Calculated properties

At the RPBE//rev-vdW-DF2 level, amidinate ligand loss from adsorbed Al(iPr-amd)(CH<sub>3</sub>)<sub>2</sub> to give Al(CH<sub>3</sub>)<sub>2</sub>* and iPr-amd* on the mixed Al–Co termination of CoAl(110) (iPr-amd: N,N'-diisopropylacetamidinate) (remark: this method puts whole depositions too far uphill) shows a ΔE<sub>rxn</sub> (species adsorbed separately) of -0.31 eV.
At the rev-vdW-DF2 level, MoOI<sub>3</sub>(a) → MoOI<sub>2</sub>(a) + I(a) on the Si-terminated (112) face of the tetragonal polymorph of MoSi<sub>2</sub> (remark: this method puts whole depositions too far uphill) shows a ΔE<sub>rxn</sub> (species adsorbed separately) of -0.46 eV.